Simulation summary

Crystal & Functional & Largest principal effective mass of holes [m₀] & Vertical energy spacing from the valence band edge to the next band below [eV] & Closest approach in energy of the next band to the lowest conduction band in the vicinity of the CBM [eV] & Minimum VB1–VB2 splitting over states near the VBM [eV] \\
\hline
cation-ordered orthorhombic ZnTiN2 & r²SCAN & 9.06 & 0.08 & 0.17 & 0.00 \\